Computed values

Within PET-OMat-S (machine-learned potential), lead at the indium position (Pb$_\text{In}$) (site 2 of 2) in ordered Sc$_{4.5}$In$_{1.5}$N [P$\bar{3}$m1, no. 164] (site fraction 1/6) is found to have a substitution energy of 0.24 eV.
Lead at the aluminum position (Pb$_\text{Al}$) (next to 4 Pt) in Pt$_{2}$CuAl$_{3}$ [P$\bar{4}$m2, no. 115] (site fraction 1/12) was studied in DFT-PBEsol, where its substitution energy equals 1.90 eV.
Within hybrid DFT (HSE06), silver at the palladium position (Ag$_\text{Pd}$) in La$_{2}$Pd$_{2}$O$_{5}$ [P4$_{2}$/m, no. 84] (site fraction 1/8) is found to have a substitution energy of 1.69 eV.
Titanium at the scandium position (Ti$_\text{Sc}$) in ScCuGa$_{2}$ [P4/mmm, no. 123] (site fraction 1/8) was studied in PET-OMat-S (machine-learned potential), where its substitution energy equals 0.19 eV.
Sulfur at the nitrogen position (S$_\text{N}$) in magnesium germanium nitride (MgGeN$_{2}$) [I$\bar{4}$2d, no. 122] (site fraction 1/20) was studied in AM05 (remark: doubtful: it includes the strain energy of another functional's geometry), where its substitution energy equals 2.28 eV.
Within DFT-PBEsol, nitrogen at the oxygen position (N$_\text{O}$) (4-fold site) in PtAgBi$_{2}$O$_{6}$ [R3, no. 146] (site fraction 1/18) is found to have a substitution energy of 2.98 eV.
Within DFT-PBEsol, cobalt at the nickel position (Co$_\text{Ni}$) in Ta$_{3}$Ni [Pm$\bar{3}$n, no. 223] (site fraction 1/8) is found to have a substitution energy of -0.11 eV.
Within DFT (r2SCAN), cadmium at the magnesium position (Cd$_\text{Mg}$) (8-fold site) in Mg$_{5}$Au$_{3}$ [P6$_{3}$/mcm, no. 193] (site fraction 1/20) is found to have a substitution energy of 0.40 eV.
Indium at the aluminum position (In$_\text{Al}$) (next to 6 Al, 2 Ir and 5 Pd) in IrPd$_{3}$Al$_{4}$ [R3, no. 146] (site fraction 1/16) was studied in PET-OMat-S (machine-learned potential), where its substitution energy equals 1.43 eV.
Within DFT-PBEsol, manganese at the nickel position (Mn$_\text{Ni}$) (next to 1 Cr and 11 Ni) in CrNi$_{8}$ [I4/mmm, no. 139] (site fraction 1/24) (remark: doubtful) is found to have a substitution energy of -0.22 eV.
Within DFT (LDA), titanium substituting for scandium (Ti_Sc) in triclinic F4InSc [P-1, No. 2] (1/6 substitution) (remark: doubtful: it includes the strain energy of another functional's geometry) is found to have a substitution energy of 2.75 eV.
Within DFT (r2SCAN), As substituting for Sb in Cu5Sb [C2/m] (1 in 6) is found to have a substitution energy of -0.18 eV.
Within hybrid DFT (HSE06), Fe substituting for Ir in La2IrGe3 [Fmmm] (1 in 4) (remark: doubtful) is found to have a substitution energy of 1.56 eV.
Silicon at the phosphorus position (Si$_\text{P}$) in LaPS [Pnma, no. 62] (site fraction 1/8) was studied in PBEsol+D3 (remark: doubtful: it includes the strain energy of another functional's geometry), where its substitution energy equals 1.10 eV.
Lanthanum at the scandium position (La$_\text{Sc}$) (8-fold site) in Sc$_{4}$IrPt$_{2}$Zn [R$\bar{3}$m, no. 166] (site fraction 1/16) was studied in hybrid DFT (HSE06), where its substitution energy equals 1.42 eV.
Within hybrid DFT (HSE06), V substituting for Ti in L12 TiIr3 [Pm-3m] (1 in 8) (remark: doubtful: it includes the strain energy of another functional's geometry) is found to have a substitution energy of 0.91 eV.
Zirconium at the hafnium position (Zr$_\text{Hf}$) in Hf$_{2}$TaNbGe$_{2}$ [Immm, no. 71] (site fraction 1/10) was studied in hybrid DFT (HSE06) (remark: doubtful: it includes the strain energy of another functional's geometry), where its substitution energy equals -0.28 eV.
Within r²SCAN+D3(BJ), lanthanum at the yttrium position (La$_\text{Y}$) (site 2 of 2) in h-yttrium indate (site fraction 1/6) is found to have a substitution energy of 0.52 eV.
Sb substituting for Ge in BaZrGeO5 [C2/c] (1 in 4) was studied in r²SCAN+rVV10, where its substitution energy equals 2.84 eV.
Within PET-OMat-S (machine-learned potential), bismuth at the tellurium position (Bi$_\text{Te}$) (3-fold site) in Cr$_{4}$VTe$_{8}$ [P$\bar{3}$m1, no. 164] (site fraction 1/16) is found to have a substitution energy of 1.40 eV.
Within hybrid DFT (HSE06), arsenic at the selenium position (As$_\text{Se}$) (site 2 of 3) in MgSn$_{4}$Se$_{5}$ [C2/m, no. 12] (site fraction 1/15) (remark: doubtful: the cells may differ in a second way, such as a distortion that only some of them made, so their differences needn't come from the stated change) is found to have a substitution energy of 1.02 eV.
Cl substituting for Br in Pb2As3O6Br [P21/m] (1 in 4) was studied in PET-OMat-S (machine-learned potential), where its substitution energy equals -0.31 eV.
Within hybrid DFT (HSE06), cobalt at the gallium position (Co$_\text{Ga}$) in zinc blende gallium mononitride (site fraction 1/16) (remark: doubtful: it includes the strain energy of another functional's geometry) is found to have a substitution energy of 2.59 eV.
Vanadium at the molybdenum position in CaMo$_{2}$O$_{4}$ [Imma, no. 74] (site fraction 1/8) was studied in rev-vdW-DF2 (remark: doubtful: it includes the strain energy of another functional's geometry), where its substitution energy equals -1.49 eV.
Yttrium at the palladium position (Y$_\text{Pd}$) in PdIn [Pm$\bar{3}$m, no. 221] (site fraction 1/16) was studied in r²SCAN+SOC, where its substitution energy equals 1.04 eV.
Within DFT (r2SCAN), zinc at the copper position (Zn$_\text{Cu}$) in YCu$_{6}$O$_{8}$Cl [Fm$\bar{3}$m, no. 225] (site fraction 1/12) is found to have a substitution energy of -1.38 eV.
Molybdenum at the tantalum position (Mo$_\text{Ta}$) (site 2 of 3) in TiTa$_{5}$C$_{3}$ [R3, no. 146] (site fraction 1/20) was studied in DFT (r2SCAN), where its substitution energy equals 0.71 eV.
Mn substituting for Cu in CoCuSn4 [P4/mmm] (1 in 4) was studied in PET-OMat-S (machine-learned potential), where its substitution energy equals 0.33 eV.
Bismuth at the zirconium position (Bi$_\text{Zr}$) in ZrWN$_{2}$ [P$\bar{6}$m2, no. 187] (site fraction 1/8) was studied in DFT-PBEsol, where its substitution energy equals 7.85 eV.
Ta substituting for Sc in ScHfIr2 [P4/mmm] (1 in 8) was studied in DFT-PBEsol, where its substitution energy equals 1.56 eV.
Hafnium at the tantalum position (Hf$_\text{Ta}$) in TaNb$_{2}$Ge$_{6}$ [C222, no. 21] (site fraction 1/4) was studied in hybrid DFT (HSE06), where its substitution energy equals -0.56 eV.
Silver at the silicon position (Ag$_\text{Si}$) in 1T-silicon ditelluride (site fraction 1/9) was studied in HSE06+D3(BJ) (remark: doubtful: it includes the strain energy of another functional's geometry), where its substitution energy equals 0.40 eV.